Computed values

According to DFT (PBEsol), adsorbed atomic O on the (110) surface of NiAl (Pm-3m) (unreconstructed, with the step along [1-11], on the vicinal (5 4 -1) surface with terraces 10.5 Å wide, one O per 9.9 Å of step, with O at the step, bonded to 1 Al of the step's edge, 1 Al of the step's foot and 1 Ni of the step's edge) has a vertical distance above the unrelaxed step edge of 0.14 Å, a lateral position relative to the bulk-terminated step edge (lower-terrace side positive) of 1.02 Å and a closest O-Al contact of 1.78 Å. At the DFT (PBEsol) level, the solute Sb on the (111) surface of Cu (Fm-3m) (unreconstructed, with the B step (close-packed, with a triangular microfacet), on the vicinal (332) surface with terraces 11.7 Å wide, one Sb per 7.6 Å of step, with Sb attached to the step as an adatom) shows a vertical distance above the unrelaxed step edge of 0.09 Å, a lateral position relative to the bulk-terminated step edge (lower-terrace side positive) of 2.19 Å and a closest Sb-Cu contact of 2.60 Å. At the DFT (PBEsol) level, atomic I_ads on the (0001) face of Ru (P6₃/mmc, no. 194) (unreconstructed vicinal (011̄9) surface, close-packed A-type step (square microfacet), alternating A and B steps, average terrace width 10.5 Å, one I per 8.1 Å of step length, I at a step site bound to 2 step-edge Ru) shows a vertical distance above the unrelaxed step edge of 1.86 Å, a lateral position relative to the bulk-terminated step edge (lower-terrace side positive) of 1.06 Å and a closest I-Ru contact of 2.63 Å.